RPBE ΔSCF on r2SCAN+rVV10 geometries predicts that an N atom (in C6H6N; bonded to H and C, and to Ru of the surface) of the adsorbed product of the step aniline → NHPh* + H* (aniline dissociates at a bond to H) on bare (0001)-oriented ruthenium surface (surface concentration Γ = 0.99 nm⁻²) (remark: not checked against measurements; the product may have lower forms) has a core-level N 1s binding-energy shift (relative to N bonded to 2 H and C in gaseous aniline, after adding the adsorbate-free surface's work function) of -2.86 eV. LAK on r2SCAN geometries gives a Zn atom (bonded to 4 O at 1.94 to 2.02 Å) in amorphous InGaZnO4 (cooled at 270 K/ps) (defect-free, quenched sample 3) (remark: such values missed their lab check; a learned potential made the glass) a ⁶⁷Zn quadrupolar coupling constant C_Q of -8.2 MHz. r2SCAN-D4//ωB97X-D3(BJ) predicts that the gas-phase reaction HN(CH3)2 + Si(OH)(OSiH3)3 → H2O + Si(OSiH3)3(N(CH3)2) (second reactant: a molecular model of a lone silanol; surface modeled: silica) (remark: not checked against measurements) has an enthalpy of the singlet transition state for step 2 of 2 relative to the separated reactants at 298 K of 67.6 kJ mol⁻¹. optB88-vdW//r2SCAN+rVV10 gives the reaction Mo(C6H6)2 → C12H11Mo* + H* (by C-H scission) at a full inhibitor layer of butanethiol (bound by BuSH → C4H9S* + ½ H2; 5.9 per nm²) on Mo (110), bare (A = 1.54 nm² per cell) (remark: not checked against measurements; a structure isn't fully relaxed; from a constrained structure, not a true saddle; the inhibitors move aside, over an unknown barrier) a transition-state energy relative to the separated reactants of 6.64 eV and a change in transition-state energy due to the inhibitor (inhibited − uninhibited, most favorable site on each) of 9.27 eV. GGA-PBEsol gives the band of the bend of GeH bonded to Ge and two Si (4 modes per cell) at the reacting site before the step H* + H* → H2(g) (at the two atoms of one dimer (Ge-H and Ge-H)) on otherwise unpassivated Si(001)-2×1 surface (in-plane cell area of 2.4 nm²) an intensity-weighted centroid of the harmonic frequencies of 543 cm^-1. RPBE on rescaled r2SCAN geometries gives B interstitial migration in WSi2 (I4/mmm) (remark: not checked against measurements) a diffusion barrier along [001] without ZPE correction of 1.62 eV and an activation energy for migration parallel to [001] including r2SCAN zero-point energy of 1.59 eV. r²SCAN predicts that an In atom (bonded to 7 O; 3.54 Å from the defect) at interstitial H (charge -1; as H on metal; nearest metals Ga at 1.7 Å, In at 1.9 Å, In at 3.0 Å, Ga at 3.0 Å and In at 3.2 Å) in amorphous In-Ga-Zn-O (In:Ga:Zn = 2:1:2) (remark: not checked against measurements; a learned potential made the glass; usually not the lowest form at this charge; without the cell's charged background, about 0.2 eV higher per unit of positive charge; with the core hole its sign may differ) has an initial-state In 1s binding energy relative to the average for indium in the defect-free film of 0.06 eV and an In 1s binding energy shift in the initial-state approximation, relative to the same atom without the defect of 0.08 eV. PBEsol ΔSCF on HSE06 geometries predicts that an O atom (bonded to 1 H at 0.96 Å and 3 Zr at 2.21 to 2.40 Å; bonded to the added H; 0.5 Å into the amorphous ZrO2 from the interface) at interstitial H (charge +1; at the interface) in a stack of amorphous ZrO2 on an amorphous Al2O3 substrate (remark: atoms' shifts narrowly missed their lab check; one small model of the interface) has a core-level shift (CLS) of O 1s from its mean binding energy inside the pristine (defect-free) amorphous ZrO2 of 2.41 eV, an initial-state contribution to the O 1s core-level shift relative to the mean line position inside defect-free amorphous ZrO2 of 1.58 eV and a final-state term in ΔEB(O 1s), taking the interior mean of the defect-free amorphous ZrO2 as zero of 0.83 eV. HSE06 on r2SCAN geometries predicts that a Zn atom (neighbours O at 1.94, 2.01 and 2.04 Å; H at 1.67 Å; nearest metal Ga at 2.85 Å; 1.67 Å from the defect) at interstitial H (charge -1; as H on metal; nearest metals Zn at 1.7 Å, Ga at 1.9 Å, Ga at 2.5 Å, Ga at 2.8 Å and Zn at 3.1 Å) in amorphous In-Ga-Zn-O (In:Ga:Zn = 1:2:1) (remark: such values missed their lab check; a learned potential made the glass; usually not the lowest form at this charge; includes a lasting rearrangement of the glass) has a ⁶⁷Zn quadrupolar coupling constant C_Q of 22.5 MHz and an EFG asymmetry parameter η of 0.55. transition-state theory with Eckart tunneling on ωB97M-V//ωB97X-D3(BJ) predicts that the gas-phase protolysis WCl5 + HCOOH → W(HCOO)Cl4 + HCl (remark: this method missed its lab check on rates; strong spin-orbit coupling is left out) has a log10 of the per-collision reaction probability at 100 °C in the high-pressure limit of -4.6, a log10 of the per-collision reaction probability at 200 °C in the high-pressure limit of -4.5, a log10 of the per-collision reaction probability at 300 °C in the high-pressure limit of -4.5 and a log10 of the per-collision reaction probability at 400 °C in the high-pressure limit of -4.4. HSE06 on r2SCAN+rVV10 geometries gives Cr-doped zinc-blende AlN (33.3% of cations replaced) (zero pressure, one Al32Cr16N48 SQS) (remark: not checked against measurements; an electronic state is unsure) a VBO vs. wurtzite phase, anion-site alignment of 0.26 eV and a CBM offset from the wurtzite phase with alignment at the anions of 0.08 eV. r2SCAN with HSE06 band edges predicts that interstitial N in YAG (Y3Al5O12) (Ia-3d) (remark: a lower state may be missing; an unsure finite-size correction; the host's gap may be too narrow) has a triple donor level (2+/3+) above Ev of 1.33 eV and a triple donor level (2+/3+) below Ec of 4.92 eV. binary-encounter-Bethe (BEB) theory on Hartree-Fock orbitals with an ωB97M-V threshold predicts that gaseous InCl2(Me-amd) (name: dichloro(N,N'-dimethylacetamidinato)indium) (remark: not checked against measurements) has a peak total electron-impact ionisation cross-section of 22.9 Å² and an electron energy at the ionization cross section maximum of 78 eV. r2SCAN+rVV10 gives the reaction Si-Si + HF → Si-F + H-Si of one molecule with one Si-Si bond in hydrogenated amorphous silicon carbide (SiC:H) with 42% H (modelled as Si40C44H60) (at one 2.4 Å bond picked for a low transition state, with the attacked Si bonded to 3 C and 1 Si, and the leaving Si to 3 C and 1 Si at angles of 96°, 101° and 118° to the bond) (remark: not checked against measurements; the glass is a bond-switching model) an initial-state energy (molecule next to the bond) referenced to the free gas and the bare glass of -0.41 eV. B2GP-PLYP-D3(BJ)//ωB97X-D3(BJ) gives the dipolar dissociation (DD) channel e⁻ + POCl2 → Cl⁻ + [POCl]⁺ + e⁻ (gas phase) (remark: not checked against measurements) a thermodynamic threshold (T = 0 K) of 9.05 eV. r2SCAN+rVV10 predicts that the reaction CoCp(CO)2 → C7H4CoO2* + H* (by C-H scission; CoCp(CO)2 = dicarbonyl(cyclopentadienyl)cobalt) on Cu native-oxide surrogate, Cu2O(100) with 5.6 bridging OH per square nanometer (A = 1.43 nm² per cell) (remark: this method missed its lab check on barriers) has a ΔE‡ (from the adsorbed state) of 1.33 eV and a transition-state energy relative to the separated reactants of 0.53 eV. r2SCAN+rVV10 gives antipolar HfO2 (orthorhombic, Pbca, No. 61) with site occupancies of 6.25% La (cation) and 3.12% F (anion) (zero pressure, one Hf30La2O62F2 SQS) a mean net Bader charge of La of 2.16 e, a mean net Bader charge of Hf of 2.73 e, a mean net Bader charge of O of -1.36 e and a mean net Bader charge of F of -0.81 e. ωB97M-V//ωB97X-D3(BJ) predicts that the gas-phase dissociative electron attachment e⁻ + Zr(OEt)2 → Zr(OEt) + OEt⁻ (remark: not checked against measurements; a ground state's spin is unsure; spin-contaminated) has a thermodynamic threshold (T = 0 K) of 3.28 eV. DD-r2SCAN gives an O monovacancy in ZnO (M_tot = 1 μ_B at q = +1, M_tot = 0 μ_B at q = 0) (remark: one charge is never the lowest (negative U); from an extrapolated curve; such barriers missed their lab check, and real ones can be far lower) a classical barrier for electron capture at charge state +1 (configuration-coordinate diagram) of 0.02 eV. CCSD(T)//ωB97X-D3(BJ) gives the gas-phase dissociative ionization e⁻ + MoOF → MoF⁺ + O + 2 e⁻ (remark: not checked against measurements; some of this molecule's thresholds have a large triples correction) a thermodynamic threshold (T = 0 K) of 14.63 eV. r2SCAN+rVV10 predicts that the etch step HCl(g) → Cl (on 2 Ni) + H (on 1 Si) (HCl breaking its H-Cl bond) on clean NiSi(010) (Pnma setting, b the shortest axis) (surface area of 1.13 nm² per cell) (remark: not checked against measurements; the surface is metastable, as it has a lower form) has an E_ads before reaction (negative = bound) of -0.41 eV and a reaction energy from the separated reactants to the product of -1.58 eV. GGA-PBEsol predicts that a single Rh atom adsorbed on clean InP(110) (remark: the same calculation in r2SCAN+rVV10 missed its lab check on metal adatoms; it lies within the top layers, so is no ordinary adatom) has an adsorption energy referenced to the isolated gas-phase atom (negative if bound) of -5.333 eV. HSE06//r2SCAN+rVV10 predicts that the reaction NH2(surface) + HF(g) → F(surface) + NH3(g) on restructured a-Si3N4 with NH2 and NH groups after substituting F for 2.6 NH2 groups per nm² (surface area of 1.16 nm² per cell) (remark: not checked against measurements; its edge-sharing tetrahedra may be unusually reactive; one patch of a glass that a learned potential made) has a coverage-averaged reaction energy, 0 → this coverage of -1.01 eV and an average reaction energy from 1.7 per nm² to this coverage of -0.90 eV. scalar-relativistic r2SCAN predicts that an isolated pair of neutral F and Co atoms (lowest electronic state found, the interaction energy over the bare nuclei's repulsion) (remark: not checked against measurements; r2SCAN's free Co atom has a configuration that isn't the lowest in CCSD(T)) has a screening function Φ(R = 0.7 Å) of 0.0278, a screening function Φ(R = 0.8 Å) of 0.0188, a screening function Φ(R = 0.9 Å) of 0.0125, a screening function Φ(R = 1 Å) of 0.00774, a screening function Φ(R = 1.1 Å) of 0.00429 and a screening function Φ(R = 1.2 Å) of 0.00187. optB88-vdW//rev-vdW-DF2 predicts that the (100) surface of Ni2Si (Pnma) (outer planes as cut: Ni/Ni/Ni/Si at depths of 0.0/0.4/1.1/1.3 Å, axes: 5.0 × 3.7 × 7.0 Å) (remark: not checked against measurements) has a surface energy γ (at mid-range chemical potentials) of 2.04 J/m². ωB97M-V//ωB97X-D3(BJ) predicts that the gas-phase ion-pair formation e⁻ + AuMe(PH3) → AuMe⁻ + PH3⁺ + e⁻ (remark: not checked against measurements) has a thermodynamic threshold (T = 0 K) of 10.73 eV. ωB97M-V/SMD//B3LYP-D4 with no outer waters gives [Ba(C2H4O7P2)(H2O)6]2- (solvent: water) (distorted capped square antiprismatic, singlet, ligand bound by 3 phosphoryl O, protonated at alcohol O; ligand, in any protonation state: 1-hydroxyethane-1,1-diphosphonate) a q_IAO(Ba) of 1.81 e, an intrinsic atomic orbital charge on the 1-hydroxyethane-1,1-diphosphonate ligand of -3.69 e, an IAO group charge averaged over the water ligands of -0.02 e and an IAO charge on the most positive H of 0.424 e. optB88-vdW//rev-vdW-DF2 gives the adsorbed-state conversion of Ti(NH2)Cl2 into Ti(HCl)(NH)Cl on (100)-oriented TiN with nitrogen/titanium surface termination (remark: the same calculation in rev-vdW-DF2 missed its lab check) an activation barrier relative to the adsorbed reactant of 2.58 eV. HSE gives the Sn adatom defect in free-standing monolayer h-BN (remark: such values missed their lab check) a double donor level (+/2+) above Ev of -1.26 eV, a charge-state transition energy E(+2/+1) on the absolute vacuum scale of -7.83 eV, a donor level (0/+) above Ev of 1.30 eV, a charge-state transition energy E(+1/0) on the absolute vacuum scale of -5.27 eV, an acceptor ionization energy (−/0) of 4.88 eV and a charge-state transition energy E(0/-1) on the absolute vacuum scale of -1.69 eV. r2SCAN + Boltzmann transport with a constant mean free path predicts that YAlSi (Cmcm) (r2SCAN-relaxed structure, a < c < b) (remark: not checked against measurements) has an orbital MR (B ⊥ I, Bλ = 100 T nm, three-axis average) of 1.3 %, an orbital MR (B ⊥ I, Bλ = 1000 T nm, three-axis average) of 38 %, a longitudinal orbital magnetoresistance Δρ/ρ at Bℓ = 100 T nm, averaged over three axes of 0.46 % and a longitudinal orbital magnetoresistance Δρ/ρ at Bℓ = 1000 T nm, averaged over three axes of 15 %. DD-PBE0 on HSE06 geometries gives a Ga monovacancy adjacent to a Mg atom occupying a Ga lattice site in GaN (charge -1, spin 3/2, about C1 symmetry, nucleus: Ga with 4 N at 1.93 to 1.95 Å, 3.85 Å from the atom with the most spin) (remark: the isotropic part lacks core polarization) an A_iso(⁶⁹Ga) of -31.2 MHz and a dipolar hyperfine coupling T(⁶⁹Ga) (A∥ = A_iso + 2T) of -0.47 MHz. r2SCAN+rVV10 predicts that a C atom (bonded to H and 2 C; one of 5 alike) of intact adsorbed aniline on a-Al2O3 with OH coverage of 7.2 nm⁻² (surface concentration Γ = 0.90 nm⁻²) (remark: one small patch, and a learned potential made the glass; the surface is metastable, as it has a lower form) has a C-H bond distance of 1.08 Å, a C–C bond length of 1.39 Å and a vertical position with respect to the top non-H surface atom prior to adsorption of 0.3 Å.